Computed values

The (010) face of alpha-cadmium diphosphide (slab thickness = 5.5 Å) was studied in PBE, where its ionization potential (IP) equals 4.47 eV. The (110) surface of beta-Zn2V2O7 (C2/m) (10.1 Å film) was studied in LDA+U, where its ionization potential (IP) equals 7.78 eV. A sheet of SnGeS2 (Pmc21) (3 layers) was studied in HSE06@PBE (remark: doubtful), where its ionization potential (IP) equals 5.19 eV. Within HSE06@PBE, the (110) face of Be1 O2 Zn1 (I-42d, no. 122) (slab thickness = 4.6 Å) is found to have an ionization potential (IP) of 7.66 eV.